Calculated properties

| crystal | case | theory | remark | D(0 K) [eV] |
|---|---|---|---|---|
| unimolecular decomposition of the free ScI2 cation to I + ScI⁺ | - | ωB97M-V//ωB97X-D3(BJ) | not checked against measurements; unsure, as CCSD(T) disagrees | 2.79 |
| gas-phase fragmentation of precursor ion [InCl3(AsH3)]⁻ (a loose complex) to product ion [InCl2(AsH3)]⁻ by neutral loss of Cl | - | ωB97M-V//ωB97X-D3(BJ) | not checked against measurements | 2.77 |
| gas-phase dissociation BCl2(acac)⁻ → BCl(acac)⁻ + Cl | acac: acetylacetonato | ωB97M-V//ωB97X-D3(BJ) | not checked against measurements | 4.43 |
| SiH2BrI⁻(g) → SiH2Br⁻(g) + I(g) | - | ωB97M-V//ωB97X-D3(BJ) | not checked against measurements | 1.94 |
| unimolecular decomposition of the free TiHCl cation to Cl + TiH⁺ | - | ωB97M-V//ωB97X-D3(BJ) | not checked against measurements | 3.59 |
| formation of the NH2⁻ fragment ion from gas-phase MgF(NH2)⁻ by neutral loss of MgF | - | ωB97M-V//ωB97X-D3(BJ) | not checked against measurements | 3.23 |
| gas-phase dissociation CHF=CF⁺ → CHF + CF⁺ | parent molecule: 1,2-difluorovinyl radical | ωB97M-V//ωB97X-D3(BJ) | not checked against measurements; a ground state's spin is unsure | 3.82 |
| the gas-phase dissociation CF3OH⁺ → CF3⁺ + OH | parent molecule: trifluoromethanol | ωB97M-V//ωB97X-D3(BJ) | not checked against measurements | 0.99 |
| the gas-phase dissociation Sb(CF3)⁻ → Sb + CF3⁻ | - | ωB97M-V//ωB97X-D3(BJ) | not checked against measurements | 2.17 |
| gas-phase dissociation TiCp(OMe)3⁻ → TiCp(OMe)2⁻ + OCH3 | - | ωB97M-V//ωB97X-D3(BJ) | not checked against measurements; a ground state's spin is unsure | 4.09 |
| gas-phase dissociation GeCl2(OiPr)⁺ → GeCl(OiPr) + Cl⁺ | - | ωB97M-V//ωB97X-D3(BJ) | not checked against measurements; the ion is at best metastable | 6.96 |
| SiHClBrI⁻(g) → SiHClI⁻(g) + Br(g) | - | ωB97M-V//ωB97X-D3(BJ) | not checked against measurements | 2.24 |
| gas-phase dissociation i-C4H10⁺ → iPr⁺ + CH3 | parent molecule: isobutane | ωB97M-V//ωB97X-D3(BJ) | not checked against measurements | 0.70 |
| the gas-phase dissociation ZrF4(NHMe2)⁻ → ZrF4⁻ + HNMe2 | - | ωB97M-V//ωB97X-D3(BJ) | not checked against measurements; the ion is at best metastable; a dipole-bound anion wouldn't show in this basis | 0.46 |
| the gas-phase dissociation SeCl(OiPr)⁺ → Se(OiPr)⁺ + Cl | - | ωB97M-V//ωB97X-D3(BJ) | not checked against measurements; the ion is at best metastable | 2.58 |
| gas-phase dissociation HfCl3(NEt2)⁻ → HfCl2(NEt2)⁻ + Cl | - | ωB97M-V//ωB97X-D3(BJ) | not checked against measurements | 5.15 |